Calculated properties

PBEsol predicts that Ca₂Pd₃Ge in R3̄m, rhombohedral has a resistivity times mean free path, ρλ (along c) of 12.37 10⁻¹⁶ Ω m².